Calculations on HfZr3O8 (P422) with r2SCAN (remark: doubtful: the cell and its end members may not have kept one structure) yield a mixing energy relative to ZrO2 and HfO2 in the P4/nbm structure of 1.458 meV atom⁻¹.